Within DFT (r2SCAN), Ti3NiPd2O in Fd-3m is found to have a formation energy per atom of -1.11 eV/atom. Within PBEsol, quasi-harmonic to first order, 9R-Si is found to have an axial thermal expansivity in the c direction at 300 K from DFT-PBEsol of 2.5 ×10⁻⁶ K⁻¹. When Si (diamond, Fd-3m) is measured, the linear thermal expansion coefficient is 2.5 10⁻⁶/K (300 K). Within r²SCAN+U, BiFeO3 in Cc is found to have a theoretical density of 7.65 g/cc and an energy relative to competing phases of 7 meV/atom. As measured, BiFeO3 (R3c) has a density of 8.4 g/cm³. Within r²SCAN+U, BiCuO2 in R-3m is found to have a formation energy per atom of -0.96 eV/atom. Within hybrid DFT (HSE06), HfNbO3N in P2_1 is found to have a cell volume per atom of 11.1 Å^3/atom. CaSnTe2 in C2/m was studied in r²SCAN+rVV10, where its calculated Eg equals 1.15 eV. Na7Sr8Mg9 in P-3m1 was studied in r²SCAN, Reuss's bound at 300 K, where its r2SCAN Reuss-averaged bulk modulus at 300 K equals 13.7 GPa. ZnCoS2 in Pmc21 was studied in hybrid DFT (HSE06), where its calculated Eg^dir equals 3.35 eV. Within r²SCAN, for the best-conducting or the mean polarisation, Li3CaSi8 in P-3m1 (remark: above a zero of ε1 at 1.22 eV that is too damped to count) is found to have a lowest plasmon energy for the electric field along the most conductive direction or averaged over directions of 15.21 eV. BAsO3 in P2_13 was studied in r²SCAN, of the electrons alone, at long wavelengths, where its birefringence Δn equals 0.000 and its refractive index n equals 1.453. Within r²SCAN+U, La3Ni2TaO9 in P2_1/c is found to have a theoretical density of 7.54 g/cc and an energy relative to competing phases of 4 meV/atom. HgV2O6 in C2/m was studied in DFT (r2SCAN), where its highest value of the Brillouin figure n⁷p²/(ρv) equals 2841.5 10⁻⁹ m² s/kg. zinc blende Sn0.5Si0.5 was studied in HSE06 with spin-orbit coupling, where its ΔEg (smallest vertical gap minus band gap, HSE06 with SOC) equals 0.30 eV and its HSE06 energy gap without minus with spin-orbit interaction equals 0.10 eV. Within r²SCAN+rVV10, Hg2BeTe3 in Cc is found to have a magnetic moment per atom of 0.00 μB per atom. FeAl2N3 in I-4m2 (temperature: 300) was studied in DFT (r2SCAN) (remark: without scattering by spins), where its maximum directional lattice thermal conductivity at 300 K from the Boltzmann transport equation with r2SCAN equals 140.83 W/mK, its r2SCAN-BTE orientationally averaged lattice thermal conductivity at 300 K in the isotopically pure limit equals 126.91 W/mK, its r2SCAN-BTE κl ∥ a at 300 K equals 140.83 W/mK, its lattice thermal conductivity along the b axis at 300 K (BTE, r2SCAN) equals 140.83 W/mK and its phonon thermal conductivity along the c axis at 300 K from r2SCAN Boltzmann transport calculations equals 92.80 W/mK. Within r²SCAN+rVV10, Zn2HfSe4 in I-4 is found to have a cell volume per atom of 25.5 Å^3/atom.